r2SCAN+rVV10 run on pyroxene-type BiGaO3 (001) on a rhombohedral Ga2O3 (01-12) substrate finished: W_sep = 1.51 J m-2, shortest interfacial contact distance = 1.83 angstrom, interfacial dipole shift = 1.55 eV
r2SCAN+rVV10 run on hexagonal MoTe2 (0001) on a cubic InP (100) substrate finished: W_sep = 0.334 J m-2, shortest interfacial contact distance = 3.19 angstrom, interfacial dipole shift = -0.344 eV
r2SCAN+rVV10 run on hexagonal Zr5Si3 (10-10) on a cubic CoSi2 (111) substrate finished: W_sep = 3.78 J m-2, shortest interfacial contact distance = 2.55 angstrom, work function of Zr5Si3 minus that of CoSi2 = -1.60 eV
r2SCAN+rVV10 run on fcc Ni (111) on a cubic TiN (100) substrate finished: W_sep = 2.56 J m-2, shortest interfacial contact distance = 2.00 angstrom, work function of Ni minus that of TiN = 2.05 eV
r2SCAN+rVV10 run on tetragonal SnO2 (101) on a monoclinic Ga2O3 (100) substrate finished: W_sep = 1.26 J m-2, shortest interfacial contact distance = 1.89 angstrom, interfacial dipole shift = 0.826 eV
r2SCAN+rVV10 run on Pm-3m TmIn3(100) on Fm-3m TiN(100) finished: W_sep = 1.44 J m-2, shortest interfacial contact distance = 2.44 angstrom, work function of TmIn3 minus that of TiN = 0.768 eV
r2SCAN+rVV10 run on hexagonal Zr (0001) on an orthorhombic SrCaSi (001) substrate (remark: this method failed a lab check: work of separation) finished: W_sep = 1.73 J m-2
r2SCAN+rVV10 run on bcc Mo (110) on a tetragonal Ni3P (110) substrate finished: W_sep = 4.03 J m-2, shortest interfacial contact distance = 2.38 angstrom, work function of Mo minus that of Ni3P = -0.0888 eV